Calculated properties

When SnGe2Si2 [R3m] (-3.6% biaxial strain in the (0001) plane, other dimensions held) is calculated with PBE, the mean distance to the nearest neighbour is 2.426 Å, the shortest distance from Sn to its first shell of neighbours is 2.557 Å and the longest distance from Sn to its first shell of neighbours is 2.733 Å.
When ZrTiN2 [C2/m] (uniaxial [001] strain of -4.5%, laterally clamped) is calculated with r2SCAN, the mean distance to the nearest neighbour is 2.132 Å, the shortest distance from Ti to its first shell of neighbours is 2.091 Å and the longest distance from Ti to its first shell of neighbours is 2.225 Å.
We ran PBE on an ultrathin sheet of HfZrSeS3O2 (+1% in-plane biaxial strain) and found that its mean distance to the nearest neighbour is 2.121 Å, its height between the outermost atoms is 6.227 Å, its shortest distance from Se to its first shell of neighbours is 1.911 Å and its longest distance from Se to its first shell of neighbours is 1.911 Å.
When Ru2Co2NiSi10 [R3m] ((0001) plane strained biaxially by +3%, remaining dimensions unchanged) is calculated with r2SCAN, the mean distance to the nearest neighbour is 2.370 Å, the shortest distance from Si to its first shell of neighbours is 2.280 Å and the longest distance from Si to its first shell of neighbours is 2.765 Å.